DFT results

crystal; space group; case; functional; avg. NN distance rNN [angstrom]; shortest Cu–X distance (X in the first shell) [angstrom]; first-shell Cu bond distance (max.) [angstrom]
Cu12As4S13; I-43m; +2% biaxial strain in the (001) plane, other dimensions held; GGA-PBEsol; 2.251; 2.220; 2.296